Simulation summary

Task: estimate the r²SCAN result for Al2Fe (space group Pnma, #62).
Answer: N_3d(EF) of Fe in states/(eV·Fe atom) 0.79 and N_3p(EF) of Al in states/(eV·Al atom) 0.15

Task: estimate the r²SCAN result for Sn2Co2Sc (space group Pmmn, #59).
Answer: N_3d(EF) of Sc in states/(eV·Sc atom) 0.39, N_3d(EF) of Co in states/(eV·Co atom) 0.76, N_5s(EF) of Sn in states/(eV·Sn atom) 0.024 and N_5p(EF) of Sn in states/(eV·Sn atom) 0.27

Task: estimate the r²SCAN result for AlInBa (space group C2/m, #12).
Answer: N_5d(EF) of Ba in states/(eV·Ba atom) 0.12, N_5s(EF) of In in states/(eV·In atom) 0.031, N_5p(EF) of In in states/(eV·In atom) 0.099 and N_3p(EF) of Al in states/(eV·Al atom) 0.11

Q: What does r²SCAN give for CrHo3B7 (space group Cmcm, #63)?
A: The N_5d(EF) of Ho in states/(eV·Ho atom) is 0.31, the N_3d(EF) of Cr in states/(eV·Cr atom) is 0.40 and the N_2p(EF) of B in states/(eV·B atom) is 0.080.

Task: estimate the r²SCAN result for Pd4Hf3P3 (space group Pnma, #62).
Answer: N_5d(EF) of Hf in states/(eV·Hf atom) 0.83, N_4d(EF) of Pd in states/(eV·Pd atom) 0.26 and N_3p(EF) of P in states/(eV·P atom) 0.14

Q: What does r²SCAN give for PdZr3 (space group Cmcm, #63)?
A: The N_4d(EF) of Zr in states/(eV·Zr atom) is 1.07 and the N_4d(EF) of Pd in states/(eV·Pd atom) is 0.20.

Task: estimate the r²SCAN result for Zn6PdLa (space group P4/mmm, #123).
Answer: N_5d(EF) of La in states/(eV·La atom) 1.40, N_4f(EF) of La in states/(eV·La atom) 0.094, N_4d(EF) of Pd in states/(eV·Pd atom) 0.11 and N_3d(EF) of Zn in states/(eV·Zn atom) 0.009

Q: What does r²SCAN give for BaHfAu2Ga2 (space group P-6m2)?
A: The N_5d(EF) of Ba in states/(eV·Ba atom) is 1.05, the N_5d(EF) of Hf in states/(eV·Hf atom) is 1.14, the N_5d(EF) of Au in states/(eV·Au atom) is 0.048, the N_4s(EF) of Ga in states/(eV·Ga atom) is 0.023 and the N_4p(EF) of Ga in states/(eV·Ga atom) is 0.15.